According to r²SCAN on HSE06 geometries, Ir incorporated on the Al sublattice in wurtzite AlN in P63mc, No. 186 (charge +1, spin 1/2, about C1 symmetry, nucleus: N with 3 Al at 1.87 to 1.92 Å and 1 Ir at 1.97 Å, 1.97 Å from the atom with the most spin) has an atomic spin population (Voronoi partitioning) of 0.115 electrons.
At the HSE06 level, a Ta–N defect pair (Ta_Hf–N_i) in monoclinic HfO2 in P21/c, No. 14 (charge -3, spin 1/2, about C1 symmetry, nucleus: Hf with 7 O at 2.04 to 2.24 Å, 3.48 Å from the atom with the most spin) shows an atomic spin population (Voronoi partitioning) of 0.006 electrons and an integrated d spin density inside the atomic PAW sphere of 0.005 electrons.
At the r²SCAN on HSE06 geometries level, P on Si's site next to a vacancy of Si in HfSiO4 in I41/amd (charge 0, spin 1/2, about C1 symmetry, nucleus: O with 2 Hf at 1.94 to 1.97 Å, 2.5 Å from the atom with the most spin) shows an atomic spin population (Voronoi partitioning) of 0.039 electrons.
According to r²SCAN on HSE06 geometries, F on O's site next to Mg on Hf's site in HfZrO4 in Pc (polar orthorhombic phase, Hf and Zr in alternate (001) planes, charge 0, spin 1/2, on the O site with 1 Hf and 2 Zr at a mean 2.11 Å, about C1 symmetry, nucleus: F with 2 Zr at 2.11 to 2.25 Å and 1 Mg at 2.28 Å, part of the defect, 3.03 Å from the atom with the most spin) (remark: this charge is never the stable one) has an atomic spin population (Voronoi partitioning) of 0.001 electrons.
According to DD-PBE0 on HSE06 geometries, an Al–N defect pair (Al_Y–N_O) in cubic Y2O3 in Ia-3, No. 206 (charge +2, spin 1/2, on the Y site with 6 O at a mean 2.28 Å, about C1 symmetry, nucleus: Al with 3 O at 1.78 to 1.81 Å and 1 N at 1.92 Å, part of the defect, 1.92 Å from the atom with the most spin) has an atomic spin population (Voronoi partitioning) of 0.000 electrons.
At the DD-PBE0 on HSE06 geometries level, Al on Si's site next to Si on C's site in 4H-SiC in P63mc (4H polytype, charge 0, spin 1/2, on the quasi-cubic site of C and the quasi-cubic site of Si, about C3v symmetry, nucleus: Si with 4 C at 1.90 Å, 3.2 Å from the atom with the most spin) shows an atomic spin population (Voronoi partitioning) of 0.004 electrons.
According to DD-PBE0 on HSE06 geometries, Ir incorporated on the Zr sublattice in monoclinic ZrO2 (charge +1, spin 1, about C1 symmetry, nucleus: Zr with 7 O at 2.02 to 2.37 Å, 3.43 Å from the atom with the most spin) (remark: the ground state is unsure) has an atomic spin population (Voronoi partitioning) of 0.003 electrons.
According to DD-PBE0 on HSE06 geometries, a Hf–O defect pair (Hf_In–O_i) in bixbyite In2O3 in Ia-3, No. 206 (charge 0, spin 1/2, on the In site with 6 O at a mean 2.19 Å, about C1 symmetry, nucleus: Hf with 7 O at 2.01 to 2.21 Å, part of the defect, 2.01 Å from the atom with the most spin) (remark: this charge is never the stable one) has an atomic spin population (Voronoi partitioning) of -0.018 electrons.
According to DD-PBE0 on HSE06 geometries, a Ga–Se defect pair (Ga_Si–Se_Si) in Si-I (charge 0, spin 1/2, about C3v symmetry, nucleus: Si with 4 Si at 2.36 Å, 4.49 Å from the atom with the most spin, mean of 3 alike) (remark: probably depends on the cell's size) has an atomic spin population (Voronoi partitioning) of 0.001 electrons.
According to DD-PBE0 on HSE06 geometries, Nb incorporated on the Ga sublattice in zinc blende GaP (charge +1, spin 1/2, about D2d symmetry, nucleus: Ga with 4 P at 2.35 to 2.41 Å, 3.88 Å from the atom with the most spin, mean of 4 alike) has an atomic spin population (Voronoi partitioning) of -0.001 electrons.
According to r²SCAN on HSE06 geometries, In on the P site in ZB InP (charge +2, spin 1, about C3v symmetry, nucleus: P with 4 In at 2.55 to 2.56 Å, 8.15 Å from the atom with the most spin, mean of 3 alike) (remark: the ground state is unsure) has an atomic spin population (Voronoi partitioning) of 0.013 electrons.
According to r²SCAN on HSE06 geometries, Mo in an interstitial position in wurtzite GaN in P63mc, No. 186 (charge +3, spin 3/2, about Cs symmetry, nucleus: Mo with 6 N at 2.04 to 2.45 Å and 5 Ga at 2.44 to 2.69 Å, part of the defect and with the most spin) has an atomic spin population (Voronoi partitioning) of 2.058 electrons.